Simulation summary

* manganese(II) selenide (R-3m), -1.5% biaxial strain in the (0001) plane: PBEsol magnetic moment per atom 0.00 μB per atom
* Ag2CrTa6O18 (C2/m): r2SCAN magnetic moment per atom 0.07 μB per atom
* Cu3NiO4 (Pmn21): PBE+U magnetic moment per atom 0.13 μB per atom
* Co2NiAg2CuAl6 (Pmm2): PBEsol magnetic moment per atom 0.06 μB per atom
* Mg4VN4 (P-43m), +1.2% biaxial strain in the (110) plane: PBEsol magnetic moment per atom 0.11 μB per atom
* ordered Co2Si0.75Ge0.25 (Pm), +1.5% biaxial strain in the (001) plane: PBE magnetic moment per atom 0.31 μB per atom
* MnFeBr4, sheet, +4% uniaxial strain in its plane, at right angles to a shortest lattice vector: LDA magnetic moment per atom 1.50 μB per atom
* Eu2CoSn2O7 (P-421m): PBE+U magnetic moment per atom 1.41 μB per atom